formula; case; theory; remark; log10 of the uptake rate on Mo(110) over that on HfO2 (250 °C); log10 of the uptake rate on Mo(110) over that on HfO2 (350 °C)
bare Mo(110) versus amorphous HfO2 with 6.7 OH per nm²; initial uptake of Mo(C6H6)2 with no inhibitor, precursor at 10 Pa; transition-state theory on r2SCAN+rVV10 (no better than guessing on published processes); "this method missed its lab check on sticking probabilities; first steps on ideal surfaces, not a film's selectivity; one patch of a glass that a learned potential made; this approach missed its lab check on selectivity; uptake on HfO2 is rough; uptake on Mo(110) may be too high"; 9.5; 8.6